Computed values

1. Pb3Mg2Se5 (R-3m, no. 166): PBEsol (remark: doubtful: the gap is so narrow that the bands may be inverted) direction-averaged hole mass m_h (harmonic mean) 0.161 m_0
2. LiY2RuO6 (P21/c, no. 14): PBEsol E_f -2.58 eV atom⁻¹
3. AlPSe (P21/m, no. 11): MACE-MPA-0+D3(BJ) (machine-learned potential) VRH shear modulus G 13.25 GPa, VRH Young's modulus 34.01 GPa, isotropic Poisson ratio (VRH) 0.284
4. BeCu2SiTe4 (I-42m, no. 121): PBEsol cell volume per atom 24.5 Å^3/atom